Relaxed structures from a DFT study of Na on Ga's site at the threading edge (a-type) dislocation in GaN (P63mc)

They can include metastable forms and reference structures, such as a clean host or a free molecule. Learned potentials proposed many of the starting structures, and made any amorphous part.

The defect in the dipole's cell (Ga339N340Na), relaxed in r2SCAN:
680
Lattice="27.1075 0 -0.0001 1.6682 27.6389 -0.0003 0 0 10.3674" pbc="T T T"
Ga 19.469 0.206 0.002
Ga 22.831 0.236 0.002
Ga 16.104 0.301 0.003
Ga 26.232 0.377 0.002
Ga 2.535 0.548 0.001
Ga 12.706 0.491 0.001
Ga 5.937 0.691 0.001
Ga 9.307 0.671 0.001
Ga 7.628 3.46 -0.001
Ga 25.757 11.26 -0.001
Ga 27.163 14.246 0
Ga 22.65 16.619 0.025
Ga 25.544 16.975 0.005
Ga 1.449 17.223 0.004
Ga 4.513 17.376 0.002
Ga 7.616 17.431 -0.001
Ga 23.832 19.754 0.022
Ga 26.847 19.947 0.013
Ga 2.859 20.086 0.004
Ga 6.025 20.168 0
Ga 21.096 22.37 0.048
Ga 17.562 22.585 0.013
Ga 24.692 22.551 0.021
Ga 28.097 22.722 0.006
Ga 4.318 22.849 0.001
Ga 14.194 22.77 0
Ga 7.611 22.906 0
Ga 10.893 22.88 -0.001
Ga 22.83 25.125 0.009
Ga 19.417 25.16 0.011
Ga 26.266 25.286 0.006
Ga 15.999 25.357 0.004
Ga 2.566 25.454 0.003
Ga 12.617 25.536 0.001
Ga 5.939 25.584 0.001
Ga 9.277 25.617 0.001
Ga 21.163 19.221 0.28
N 18.021 8.423 1.944
N 21.157 8.367 1.943
N 24.3 8.412 1.944
N 14.929 8.575 1.944
N 27.41 8.557 1.944
N 3.323 8.794 1.937
N 11.915 8.793 1.937
N 6.139 9.197 1.888
N 9.1 9.191 1.889
N 22.697 11.149 1.932
N 19.625 11.159 1.933
N 16.591 11.318 1.936
N 25.748 11.279 1.937
N 1.629 11.532 1.939
N 13.602 11.546 1.937
N 4.564 11.832 1.923
N 10.671 11.833 1.923
N 7.62 11.951 1.918
N 21.158 13.886 1.908
N 18.155 14.043 1.924
N 24.187 13.982 1.912
N 15.186 14.304 1.935
N 27.148 14.278 1.941
N 3.021 14.526 1.937
N 12.209 14.537 1.934
N 6.072 14.666 1.934
N 9.162 14.669 1.933
N 22.648 16.628 1.938
N 19.691 16.728 1.879
N 25.558 17.029 1.941
N 16.77 17.057 1.936
N 1.449 17.245 1.944
N 13.774 17.268 1.938
N 4.509 17.387 1.943
N 7.615 17.439 1.941
N 10.717 17.398 1.94
N 18.439 19.786 1.908
N 26.877 19.947 1.949
N 15.44 19.986 1.935
N 2.87 20.086 1.948
N 12.346 20.112 1.944
N 6.026 20.165 1.948
N 9.196 20.175 1.947
N 19.47 0.178 1.968
N 22.829 0.204 1.968
N 16.109 0.271 1.969
N 26.23 0.341 1.965
N 2.532 0.512 1.966
N 12.711 0.459 1.968
N 9.308 0.649 1.972
N 5.936 0.667 1.971
N 17.829 2.922 1.962
N 21.147 2.888 1.961
N 24.48 2.941 1.961
N 14.485 3.044 1.964
N 0.749 3.077 1.962
N 11.086 3.245 1.969
N 4.165 3.267 1.968
N 7.628 3.449 1.982
N 19.521 5.621 1.955
N 22.785 5.621 1.954
N 16.255 5.701 1.957
N 26.069 5.704 1.957
N 2.288 5.868 1.962
N 12.953 5.862 1.962
N 5.701 6.147 1.973
N 9.551 6.136 1.974
N 23.913 19.795 1.957
N 21.1 22.349 1.994
N 24.712 22.52 1.97
N 17.561 22.551 1.973
N 28.103 22.695 1.962
N 4.319 22.829 1.959
N 14.187 22.754 1.96
N 7.609 22.89 1.958
N 10.888 22.865 1.958
N 19.423 25.131 1.98
N 22.831 25.095 1.979
N 16.003 25.325 1.968
N 26.267 25.251 1.969
N 2.565 25.42 1.964
N 12.618 25.513 1.965
N 5.936 25.558 1.964
N 9.276 25.596 1.965
N 21.172 19.546 2.085
Ga 22.644 18.455 2.505
Ga 19.48 2.028 2.593
Ga 16.135 2.119 2.593
Ga 22.821 2.052 2.592
Ga 26.195 2.178 2.593
Ga 12.749 2.306 2.595
Ga 2.493 2.353 2.595
Ga 5.923 2.528 2.598
Ga 9.328 2.511 2.598
Ga 21.152 4.73 2.59
Ga 17.869 4.765 2.59
Ga 24.443 4.781 2.59
Ga 0.662 4.911 2.591
Ga 14.567 4.885 2.591
Ga 4.055 5.105 2.595
Ga 11.195 5.087 2.596
Ga 7.633 5.318 2.634
Ga 16.425 7.54 2.591
Ga 19.573 7.46 2.59
Ga 22.742 7.46 2.589
Ga 25.902 7.54 2.591
Ga 1.908 7.69 2.593
Ga 13.331 7.689 2.592
Ga 4.918 7.91 2.593
Ga 10.323 7.903 2.593
Ga 21.158 10.2 2.586
Ga 24.257 10.246 2.588
Ga 18.065 10.258 2.588
Ga 15.025 10.417 2.589
Ga 27.318 10.396 2.591
Ga 3.202 10.635 2.588
Ga 12.036 10.638 2.586
Ga 6.119 10.988 2.587
Ga 9.12 10.984 2.586
Ga 19.622 12.982 2.581
Ga 22.695 12.973 2.578
Ga 25.741 13.11 2.584
Ga 16.6 13.152 2.585
Ga 1.609 13.375 2.588
Ga 13.625 13.392 2.585
Ga 4.582 13.643 2.59
Ga 10.654 13.647 2.588
Ga 7.619 13.751 2.589
Ga 21.14 15.687 2.566
Ga 24.203 15.792 2.576
Ga 18.149 15.863 2.575
Ga 15.206 16.149 2.584
Ga 27.127 16.122 2.589
Ga 3.018 16.352 2.592
Ga 12.212 16.366 2.588
Ga 6.075 16.484 2.591
Ga 9.158 16.488 2.59
Ga 19.703 18.512 2.577
Ga 16.875 18.905 2.586
Ga 25.442 18.872 2.616
Ga 1.361 19.077 2.593
Ga 13.858 19.103 2.588
Ga 4.47 19.216 2.591
Ga 10.757 19.228 2.589
Ga 7.615 19.266 2.59
Ga 19.226 21.5 2.571
Ga 23.019 21.472 2.558
Ga 15.805 21.793 2.579
Ga 26.467 21.757 2.579
Ga 2.696 21.911 2.588
Ga 12.505 21.939 2.586
Ga 5.98 21.996 2.589
Ga 9.241 22.006 2.588
Ga 21.118 24.204 2.599
Ga 24.588 24.342 2.596
Ga 17.667 24.386 2.591
Ga 28.01 24.525 2.591
Ga 14.268 24.588 2.59
Ga 4.28 24.663 2.591
Ga 7.613 24.728 2.591
Ga 10.928 24.703 2.591
Ga 19.442 26.99 2.594
Ga 22.819 26.955 2.594
Ga 26.226 27.089 2.594
Ga 16.041 27.169 2.593
Ga 2.529 27.256 2.593
Ga 5.928 27.403 2.593
Ga 9.286 27.445 2.593
Ga 12.643 27.36 2.593
Ga 7.618 8.466 2.717
N 22.697 18.36 4.405
N 21.152 4.744 4.547
N 17.872 4.779 4.548
N 24.442 4.798 4.547
N 0.657 4.933 4.55
N 16.431 7.534 4.535
N 19.574 7.459 4.536
N 22.741 7.461 4.536
N 25.897 7.538 4.535
N 1.891 7.679 4.531
N 13.349 7.675 4.532
N 4.883 7.883 4.522
N 10.358 7.875 4.523
N 7.618 8.169 4.51
N 18.056 10.242 4.528
N 21.157 10.188 4.527
N 24.265 10.232 4.528
N 15.015 10.395 4.53
N 27.331 10.375 4.529
N 3.213 10.616 4.528
N 12.027 10.617 4.527
N 6.134 10.945 4.505
N 9.105 10.94 4.505
N 19.609 12.959 4.515
N 22.704 12.952 4.514
N 16.578 13.125 4.524
N 25.768 13.081 4.519
N 1.628 13.354 4.531
N 13.609 13.37 4.529
N 4.597 13.622 4.524
N 10.638 13.624 4.522
N 7.619 13.731 4.519
N 21.126 15.651 4.472
N 18.121 15.826 4.512
N 24.249 15.751 4.484
N 15.198 16.13 4.528
N 27.139 16.104 4.535
N 3.026 16.339 4.535
N 12.203 16.349 4.531
N 6.078 16.474 4.531
N 9.154 16.476 4.53
N 19.653 18.426 4.483
N 16.898 18.891 4.536
N 1.345 19.069 4.546
N 13.868 19.092 4.54
N 4.464 19.212 4.542
N 10.759 19.222 4.54
N 7.613 19.265 4.54
N 23.027 21.544 4.511
N 12.508 21.948 4.55
N 5.977 22.007 4.55
N 9.242 22.016 4.549
N 19.48 2.049 4.556
N 16.133 2.143 4.557
N 22.822 2.075 4.555
N 26.196 2.208 4.554
N 12.745 2.334 4.56
N 2.494 2.385 4.559
N 9.324 2.534 4.569
N 5.925 2.551 4.568
N 14.572 4.902 4.551
N 4.051 5.13 4.559
N 11.198 5.11 4.56
N 7.63 5.328 4.593
N 25.411 18.86 4.582
N 19.205 21.538 4.557
N 15.808 21.805 4.552
N 26.464 21.768 4.556
N 2.689 21.923 4.553
N 21.116 24.206 4.58
N 17.664 24.419 4.562
N 24.588 24.374 4.568
N 14.266 24.613 4.556
N 28.01 24.554 4.557
N 4.28 24.688 4.555
N 7.613 24.747 4.554
N 10.927 24.723 4.555
N 19.441 27.011 4.563
N 22.818 26.976 4.564
N 26.227 27.12 4.559
N 16.037 27.2 4.56
N 2.532 27.29 4.557
N 5.931 27.431 4.559
N 12.639 27.386 4.56
N 9.285 27.468 4.56
Ga 22.663 16.571 5.134
Ga 21.202 19.139 5.116
Ga 23.762 19.758 5.141
Ga 19.469 0.203 5.186
Ga 22.829 0.232 5.185
Ga 16.105 0.298 5.185
Ga 26.23 0.375 5.185
Ga 2.534 0.547 5.185
Ga 12.707 0.49 5.185
Ga 5.937 0.691 5.185
Ga 9.307 0.671 5.184
Ga 17.828 2.944 5.182
Ga 21.147 2.909 5.182
Ga 24.48 2.967 5.182
Ga 0.748 3.107 5.182
Ga 14.484 3.069 5.181
Ga 4.167 3.301 5.181
Ga 11.084 3.276 5.181
Ga 7.628 3.46 5.183
Ga 19.523 5.631 5.179
Ga 22.783 5.633 5.179
Ga 16.259 5.71 5.177
Ga 26.064 5.716 5.177
Ga 2.282 5.88 5.172
Ga 12.96 5.871 5.173
Ga 5.704 6.174 5.169
Ga 9.55 6.161 5.17
Ga 18.021 8.415 5.179
Ga 21.157 8.364 5.179
Ga 24.299 8.407 5.179
Ga 27.407 8.543 5.18
Ga 14.933 8.559 5.18
Ga 3.315 8.772 5.18
Ga 11.924 8.771 5.179
Ga 6.17 9.14 5.159
Ga 9.069 9.133 5.159
Ga 19.619 11.146 5.177
Ga 22.7 11.136 5.175
Ga 16.581 11.296 5.179
Ga 25.759 11.258 5.178
Ga 1.64 11.506 5.178
Ga 13.594 11.523 5.177
Ga 4.585 11.804 5.175
Ga 10.653 11.804 5.174
Ga 7.621 11.927 5.173
Ga 21.159 13.869 5.179
Ga 18.141 14.011 5.176
Ga 24.201 13.956 5.18
Ga 27.159 14.247 5.172
Ga 15.175 14.282 5.175
Ga 3.037 14.503 5.181
Ga 12.196 14.515 5.179
Ga 6.081 14.651 5.18
Ga 9.157 14.654 5.18
Ga 19.684 16.647 5.199
Ga 16.773 17.035 5.171
Ga 25.544 16.985 5.164
Ga 1.45 17.225 5.185
Ga 13.773 17.249 5.181
Ga 4.514 17.377 5.184
Ga 7.616 17.431 5.183
Ga 10.716 17.387 5.183
Ga 18.507 19.769 5.194
Ga 15.471 19.976 5.186
Ga 26.844 19.952 5.173
Ga 2.858 20.087 5.181
Ga 12.36 20.109 5.185
Ga 6.025 20.169 5.184
Ga 9.201 20.177 5.184
Ga 21.106 22.318 5.222
Ga 24.677 22.528 5.178
Ga 17.564 22.575 5.176
Ga 28.093 22.721 5.184
Ga 4.317 22.849 5.184
Ga 14.194 22.771 5.181
Ga 7.611 22.906 5.183
Ga 10.893 22.88 5.183
Ga 22.824 25.115 5.189
Ga 19.422 25.15 5.188
Ga 26.263 25.281 5.187
Ga 16.001 25.354 5.186
Ga 2.565 25.453 5.186
Ga 12.617 25.536 5.184
Ga 5.939 25.584 5.184
Ga 9.277 25.617 5.184
N 21.568 19.587 6.854
N 23.016 19.975 6.94
N 22.66 16.349 6.952
N 26.228 0.336 7.149
N 2.531 0.509 7.15
N 17.828 2.921 7.146
N 21.147 2.886 7.145
N 24.48 2.938 7.145
N 14.484 3.044 7.148
N 0.748 3.073 7.146
N 19.52 5.617 7.138
N 22.784 5.617 7.138
N 16.253 5.699 7.141
N 26.07 5.699 7.14
N 2.29 5.864 7.145
N 12.953 5.863 7.146
N 18.017 8.416 7.127
N 21.156 8.358 7.127
N 24.302 8.401 7.127
N 27.415 8.545 7.127
N 14.93 8.578 7.128
N 3.325 8.792 7.12
N 11.915 8.795 7.12
N 6.14 9.198 7.072
N 9.101 9.192 7.072
N 19.615 11.139 7.115
N 22.698 11.123 7.113
N 25.762 11.247 7.118
N 16.594 11.326 7.122
N 1.633 11.526 7.122
N 13.604 11.55 7.12
N 4.565 11.834 7.107
N 10.673 11.835 7.106
N 7.621 11.953 7.102
N 21.135 13.823 7.102
N 24.223 13.891 7.106
N 18.168 14.066 7.112
N 15.192 14.313 7.119
N 27.153 14.261 7.119
N 3.021 14.528 7.12
N 12.213 14.54 7.118
N 6.073 14.668 7.117
N 9.164 14.671 7.117
N 19.764 16.782 7.113
N 25.535 16.974 7.115
N 16.805 17.065 7.111
N 1.429 17.244 7.131
N 13.793 17.269 7.122
N 4.504 17.389 7.127
N 7.616 17.439 7.125
N 10.725 17.398 7.124
N 18.667 19.766 7.126
N 26.797 19.95 7.124
N 15.528 19.972 7.13
N 2.847 20.085 7.13
N 12.377 20.106 7.132
N 6.022 20.164 7.133
N 9.205 20.173 7.133
N 17.562 22.549 7.147
N 14.194 22.747 7.143
N 28.089 22.683 7.146
N 4.315 22.825 7.142
N 7.609 22.887 7.142
N 10.892 22.862 7.142
N 2.561 25.415 7.147
N 12.619 25.51 7.149
N 5.936 25.556 7.148
N 9.276 25.594 7.149
N 19.47 0.177 7.153
N 22.829 0.201 7.151
N 16.105 0.274 7.152
N 12.71 0.459 7.152
N 9.308 0.648 7.156
N 5.936 0.666 7.155
N 11.086 3.245 7.153
N 4.166 3.265 7.152
N 7.628 3.448 7.166
N 5.702 6.146 7.157
N 9.552 6.136 7.158
N 21.056 22.385 7.198
N 24.684 22.48 7.155
N 19.41 25.145 7.158
N 22.827 25.089 7.161
N 26.263 25.241 7.151
N 16.002 25.324 7.151
Ga 21.175 15.641 7.739
Ga 24.178 15.699 7.739
Ga 19.48 2.028 7.776
Ga 22.821 2.05 7.776
Ga 16.132 2.122 7.776
Ga 26.194 2.175 7.777
Ga 12.748 2.306 7.779
Ga 2.493 2.35 7.779
Ga 5.923 2.527 7.782
Ga 9.328 2.511 7.782
Ga 21.151 4.727 7.774
Ga 17.868 4.764 7.774
Ga 24.443 4.778 7.774
Ga 0.662 4.908 7.775
Ga 14.566 4.885 7.774
Ga 4.056 5.103 7.779
Ga 11.194 5.088 7.779
Ga 7.633 5.317 7.817
Ga 16.422 7.538 7.775
Ga 19.57 7.456 7.773
Ga 22.741 7.455 7.773
Ga 25.904 7.534 7.775
Ga 1.912 7.684 7.777
Ga 13.331 7.691 7.776
Ga 4.92 7.908 7.776
Ga 10.323 7.904 7.776
Ga 18.058 10.249 7.773
Ga 21.154 10.19 7.769
Ga 24.261 10.233 7.771
Ga 15.027 10.423 7.772
Ga 27.329 10.378 7.776
Ga 3.206 10.633 7.771
Ga 12.038 10.641 7.77
Ga 6.12 10.989 7.77
Ga 9.121 10.985 7.77
Ga 22.692 12.943 7.756
Ga 19.604 12.957 7.769
Ga 25.77 13.065 7.777
Ga 16.608 13.169 7.767
Ga 1.618 13.368 7.771
Ga 13.631 13.398 7.768
Ga 4.584 13.645 7.774
Ga 10.657 13.649 7.772
Ga 7.621 13.753 7.772
Ga 18.195 15.903 7.761
Ga 27.133 16.085 7.779
Ga 15.233 16.161 7.766
Ga 3.014 16.354 7.776
Ga 12.224 16.37 7.771
Ga 6.074 16.487 7.774
Ga 9.163 16.49 7.773
Ga 20.076 18.601 7.756
Ga 25.56 18.731 7.814
Ga 17.01 18.9 7.757
Ga 1.352 19.077 7.778
Ga 13.909 19.103 7.769
Ga 4.462 19.216 7.774
Ga 10.774 19.227 7.772
Ga 7.617 19.267 7.773
Ga 19.214 21.566 7.769
Ga 22.923 21.643 7.81
Ga 15.812 21.792 7.769
Ga 26.452 21.766 7.784
Ga 2.691 21.913 7.774
Ga 12.51 21.936 7.771
Ga 5.979 21.995 7.773
Ga 9.243 22.005 7.773
Ga 21.092 24.241 7.779
Ga 24.589 24.336 7.772
Ga 17.661 24.391 7.773
Ga 28.008 24.519 7.775
Ga 14.268 24.584 7.774
Ga 4.279 24.661 7.775
Ga 7.613 24.726 7.775
Ga 10.929 24.7 7.774
Ga 19.436 26.999 7.777
Ga 22.82 26.954 7.777
Ga 26.224 27.084 7.777
Ga 16.039 27.17 7.777
Ga 2.528 27.253 7.777
Ga 5.928 27.402 7.777
Ga 9.286 27.443 7.777
Ga 12.643 27.358 7.777
Ga 7.619 8.468 7.901
Na 22.942 18.143 7.948
N 19.763 18.521 9.649
N 16.132 2.145 9.741
N 19.48 2.051 9.74
N 22.823 2.077 9.738
N 26.196 2.21 9.738
N 12.745 2.335 9.744
N 2.494 2.385 9.742
N 21.152 4.745 9.731
N 17.871 4.78 9.732
N 24.442 4.799 9.731
N 0.657 4.934 9.733
N 14.572 4.902 9.735
N 4.051 5.131 9.743
N 11.198 5.111 9.744
N 16.431 7.535 9.72
N 19.573 7.46 9.72
N 22.74 7.462 9.72
N 25.897 7.538 9.719
N 1.891 7.679 9.716
N 13.349 7.676 9.716
N 4.883 7.883 9.706
N 10.358 7.875 9.706
N 7.618 8.169 9.693
N 18.057 10.244 9.714
N 21.157 10.19 9.711
N 24.265 10.234 9.713
N 15.017 10.399 9.714
N 27.33 10.377 9.716
N 3.213 10.616 9.712
N 12.027 10.617 9.711
N 6.134 10.946 9.689
N 9.105 10.94 9.689
N 19.606 12.962 9.704
N 22.702 12.95 9.695
N 16.584 13.134 9.706
N 25.767 13.086 9.713
N 1.628 13.354 9.714
N 13.61 13.371 9.712
N 4.598 13.623 9.707
N 10.639 13.624 9.706
N 7.619 13.732 9.702
N 21.16 15.667 9.677
N 18.134 15.847 9.69
N 24.207 15.779 9.681
N 15.203 16.131 9.711
N 27.134 16.098 9.718
N 3.023 16.339 9.717
N 12.205 16.349 9.713
N 6.077 16.474 9.715
N 9.154 16.477 9.713
N 25.427 18.836 9.694
N 16.906 18.881 9.697
N 1.342 19.069 9.722
N 13.872 19.09 9.717
N 4.462 19.212 9.723
N 10.761 19.222 9.721
N 7.613 19.264 9.723
N 15.813 21.805 9.739
N 26.463 21.764 9.748
N 2.69 21.922 9.737
N 12.51 21.948 9.734
N 5.978 22.007 9.733
N 9.243 22.016 9.732
N 17.662 24.424 9.744
N 24.592 24.382 9.74
N 14.266 24.612 9.74
N 28.01 24.553 9.739
N 4.28 24.687 9.738
N 7.613 24.747 9.738
N 10.927 24.722 9.738
N 19.439 27.017 9.748
N 22.82 26.981 9.747
N 26.229 27.123 9.741
N 16.036 27.202 9.743
N 2.532 27.289 9.74
N 5.931 27.43 9.743
N 12.639 27.386 9.744
N 9.285 27.467 9.744
N 9.324 2.534 9.752
N 5.925 2.551 9.752
N 7.63 5.328 9.777
N 23.034 21.549 9.781
N 19.205 21.563 9.753
N 21.116 24.233 9.759
N 22.626 18.434 9.978
Ga 6.171 9.14 10.342
Ga 9.07 9.133 10.343
Ga 21.159 13.874 10.348
Ga 19.699 16.698 10.322
Ga 18.491 19.774 10.341
Ga 17.828 2.945 10.366
Ga 21.147 2.911 10.366
Ga 24.481 2.969 10.365
Ga 0.748 3.108 10.365
Ga 14.484 3.07 10.365
Ga 4.166 3.301 10.365
Ga 11.084 3.276 10.365
Ga 19.523 5.632 10.363
Ga 22.783 5.634 10.362
Ga 16.259 5.711 10.361
Ga 26.064 5.717 10.361
Ga 2.282 5.881 10.357
Ga 12.96 5.871 10.356
Ga 5.704 6.174 10.354
Ga 9.55 6.161 10.353
Ga 18.022 8.417 10.364
Ga 21.157 8.365 10.362
Ga 24.299 8.408 10.363
Ga 27.406 8.544 10.366
Ga 14.934 8.561 10.363
Ga 3.316 8.772 10.364
Ga 11.925 8.771 10.363
Ga 19.62 11.148 10.363
Ga 22.699 11.138 10.36
Ga 16.582 11.302 10.36
Ga 1.64 11.506 10.363
Ga 13.594 11.524 10.36
Ga 4.585 11.804 10.359
Ga 10.653 11.805 10.358
Ga 7.621 11.927 10.357
Ga 18.145 14.026 10.356
Ga 24.194 13.965 10.351
Ga 15.175 14.282 10.358
Ga 3.037 14.503 10.366
Ga 12.196 14.515 10.362
Ga 6.081 14.651 10.364
Ga 9.157 14.654 10.363
Ga 16.774 17.036 10.359
Ga 13.774 17.249 10.363
Ga 10.717 17.387 10.366
Ga 15.475 19.97 10.359
Ga 12.362 20.107 10.364
Ga 9.202 20.176 10.366
